Calculated properties

According to r2SCAN with semicore states, an O atom (bonded to 1 In and 2 Ga at 1.81 to 2.25 Å) in amorphous InGaZnO4 (defect-free, quenched sample 5) (remark: such values missed their lab check; a learned potential made the glass) has a ¹⁷O NMR quadrupolar coupling parameter C_Q of 5.60 MHz.